Q: What does DFT-r2SCAN give for interstitial Ru in monoclinic HfO2 (P21/c) (net spin 2 μB at charge +2 and 1 μB at charge +1) (remark: the spin is unsure; such barriers missed their lab check, and real ones can be far lower)?
A: The classical capture barrier from the configuration-coordinate curves (electron capture at charge +2) is 1.07 eV and the Marcus capture barrier (electron capture at charge +2) is 0.98 eV.